{"formula": "Si0.5Ge0.5(100)-(2×1), with one H on each dimer atom", "case": "C atom (in C5H11O2; bonded to H, 2 O and C) of reacted tBuCOOH (turned into C5H11O2 (with H from the slab, on Si)), coverage 0.82 per nm²", "xc": "PBEsol ΔSCF on r2SCAN+rVV10 geometries", "remark": "not checked against measurements; one random arrangement of the alloy; other products may be lower", "core-level C 1s binding-energy shift (relative to C bonded to 2 O and C in gaseous tBuCOOH) [eV]": -2.25}
{"formula": "[Ni(P2O7)(H2O)4]²⁻ dianion in the aqueous phase", "case": "octahedral, triplet, ligand bound by 2 phosphoryl O; ligand, in any protonation state: pyrophosphate", "xc": "B3LYP-D4/C-PCM with no outer waters", "bond length from Ni to the ligand's phosphoryl O [Å]": 2.044, "shortest Ni–O(water) distance [Å]": 2.117, "maximum Ni–O(water) bond length [Å]": 2.127}
{"formula": "bare monoclinic ZrO2(-111)", "case": "N atom (bonded to 2 C, and to Zr of the surface) of intact adsorbed pyridine, coverage 0.75 per nm²", "xc": "HSE06 ΔSCF on r2SCAN+rVV10 geometries", "remark": "its lab check passed, but had no case like this", "N 1s binding energy (referenced to the vacuum level of the adsorbate-free surface, calibrated to one measured line) [eV]": 405.24}
{"formula": "an extra Ni atom in amorphous Si3N4", "case": "mean over cells' lowest sites", "xc": "DFT-r2SCAN", "remark": "not checked against measurements; a learned potential made the glass; the guest binds to a flaw of the glass in some cells; charge or spin leaves the guest in some cells", "(0/−) acceptor level above the valence band [eV]": 2.20}
{"formula": "low-k organosilicate glass (SiCOH) with a 2:3 CH3:Si ratio (Si27C18O45H54 supercell)", "case": "one N2 molecule", "xc": "r2SCAN+rVV10", "remark": "not checked against measurements; the glass is a bond-switching model; in some cells the top is approximate, as no saddle converged, or the gas only turns or shifts at the saddle, or what the saddle joins is unconfirmed, or one of the path's saddles is unconfirmed, so the barrier may be too low", "median percolation barrier for permeation through 5 glass cells, each measured from the free gas [eV]": 0.15, "zero-point-corrected permeation barrier (maximum along the most favorable pathway through the glass, referenced to the isolated gas-phase species, median of 5 simulation cells) [eV]": 0.18, "energy barrier for diffusion along the easiest path through the glass (highest point minus lowest-energy site, median of 5 supercells) [eV]": 0.39, "ZPE-corrected E_a for diffusion (energy maximum on the lowest-barrier route through the amorphous solid, relative to the deepest site, median of 5 cells) [eV]": 0.39}
{"formula": "amorphous mixed oxide of indium, gallium and zinc in the atomic proportions 3:2:1", "case": "In atom (neighbours O at 2.08, 2.13, 2.21, 2.21 and 2.27 Å; nearest metal Zn at 3.30 Å; 5.21 Å from the defect) at an O vacancy holding two H (charge +1; as H2; the missing O was bonded to 2 In, 1 Ga and 1 Zn; nearest metals Ga at 2.0 Å, Zn at 2.6 Å, In at 2.8 Å, In at 3.1 Å and In at 3.6 Å)", "xc": "DFT-r2SCAN", "remark": "not checked against measurements; a learned potential made the glass; it may ionize in a larger cell; this method's Ga and In couplings were 30 to 70% too small in two measured radicals; the isotropic part lacks core polarization; this form is never the stable one in HSE06", "¹¹⁵In Fermi contact hyperfine coupling [MHz]": 451, "principal value of A(¹¹⁵In) with the smallest magnitude [MHz]": 444, "principal hyperfine parameter A_ii of ¹¹⁵In (second largest in magnitude) [MHz]": 445, "principal value of A(¹¹⁵In) with the largest magnitude [MHz]": 463}
{"formula": "alpha-SnO", "case": "Co in an interstitial position (Co_i)", "xc": "DD-RSH-CAM", "remark": "an unsure finite-size correction; a lower state may be missing; less sure for a partly filled d or f shell; a charge may not be stable; the host's gap may be too wide; this method missed its lab check", "(2+/+) double donor level above the valence band [eV]": 0.07, "(2+/+) double donor level below the conduction band [eV]": 0.43}
{"formula": "aqueous cleavage of the Ge-O bond of GeH2(GeH3)-OH (a cluster model of germanium) by HF2⁻", "case": "3 added explicit waters, c(etchant) = 1 mol/L, along the associative path", "xc": "ωB97M-V/SMD//B3LYP-D4", "remark": "this method missed its lab check; no saddle was found, so a constrained structure stands in for it", "E_elec rel. to isolated reactants (TS1, Ge-F formation/H transfer) [kJ mol⁻¹]": 2.4, "electronic energy of TS2 (Ge-O bond cleavage) relative to the separated reactants [kJ mol⁻¹]": -28.4}